DFT results

## Al5W (space group P6_322)
PET-MAD-S 1.6 (machine-learned potential) results
formation energy: -0.18 eV per atom

## AlAgOSe (space group R3m)
DFT-PBE results
formation energy: -1.08 eV per atom

## Ba3P (space group P6_3/mcm)
MACE-MPA-0 (machine-learned potential) results
formation energy: -0.57 eV per atom

## Sn2Hf2PI (space group P4mm)
DFT-PBE results
formation energy: -0.28 eV per atom

## Al3GaO6 (space group R3)
DFT (LDA) results
formation energy: -3.31 eV per atom

## ZnGeSi2N4 (space group I-4)
vdW-DF results
formation energy: -0.53 eV per atom

## ZnHg2Te3 (space group C2)
r2SCAN+D3(BJ) results
remark: doubtful: it includes the strain energy of another functional's geometry
formation energy: -0.24 eV per atom

## GaIn2BiO6 (space group R3)
DFT-PBE results
formation energy: -1.44 eV per atom

## ordered SnSe0.5Te0.5 (space group P4/mmm)
DFT-PBEsol results
formation energy: -0.33 eV per atom

## NbVN2 (space group P6_3/mmc)
vdW-DF2 results
remark: doubtful: it includes the strain energy of another functional's geometry
formation energy: -1.15 eV per atom

## PtSnS4 (space group P2/m)
rev-vdW-DF2 results
formation energy: -0.52 eV per atom

## Pb2Hg3Te5 (space group I-4m2)
DFT (LDA) results
formation energy: -0.09 eV per atom

## VZr2HfN4 (space group P4mm)
DFT-PBE results
formation energy: -1.53 eV per atom

## ordered TiNiGe0.5Si0.5 (space group Pmn2_1)
DFT (r2SCAN) results
remark: doubtful: it includes the strain energy of another functional's geometry
formation energy: -0.77 eV per atom

## PtSn3S8 (space group P-3m1)
DFT (LDA) results
formation energy: -0.57 eV per atom

## Y3AsSe3 (space group R3m)
DFT-PBEsol results
formation energy: -1.06 eV per atom

## delta1-MoN
optB88-vdW results
formation energy: -0.72 eV per atom
observed: MoN (phase not stated): formation enthalpy -70 kJ/mol

## rutile-type SiO2
DFT (LDA) results
remark: doubtful: it includes the strain energy of another functional's geometry
formation energy: -3.05 eV per atom
observed: formation enthalpy -874.4 kJ/mol (stishovite, 298 K)

## Cu5Fe3 (space group P4mm)
DFT-PBE results
remark: doubtful: it includes the strain energy of another functional's geometry
formation energy: 0.12 eV per atom

## FeNbTe2Se2 (space group P-6m2)
DFT (r2SCAN) results
remark: doubtful: it includes the strain energy of another functional's geometry
formation energy: -0.32 eV per atom

## SnPbNa2O4 (space group P-6m2)
PBE+D3(BJ) results
remark: doubtful: it includes the strain energy of another functional's geometry
formation energy: -1.41 eV per atom

## ordered MoS1.5Te0.5 (space group Imm2)
DFT (LDA) results
remark: doubtful: it includes the strain energy of another functional's geometry
formation energy: -0.86 eV per atom

## CuCl2 (space group P4/mmm)
PBEsol+D3(BJ) results
formation energy: -0.31 eV per atom
observed: CuCl2 (C2/m): formation enthalpy -220 kJ/mol (298 K)

## CoIr7Hf4 (space group C2/m)
DFT-PBEsol results
formation energy: -0.64 eV per atom